We ran HSE on TiTaMo3 (Fmm2) and found that its D(E) averaged from about 0.4 eV below to about 0.4 eV above EF is 0.714 states/eV per atom.
When Pd2Ga3 (No. 164) (on the lattice of Pd2Al3) is calculated with r²SCAN, the lowest q = 0 optical phonon frequency ν_opt (minus sign if imaginary) is 99.54 1/cm.